the (110) Al<sub>5</sub>RhRu<sub>4</sub> surface (P4/m) (9.4 Å film) was studied in HSE06 hybrid DFT (remark: doubtful: it includes the strain energy of another functional's geometry), where its surface energy equals 2.9 J/m².
A 2D sheet of HfSe<sub>8</sub>Zr<sub>3</sub> (R-3m) (2 layers) was studied in HSE06+D3, where its cleavage energy equals 0.2 J/m².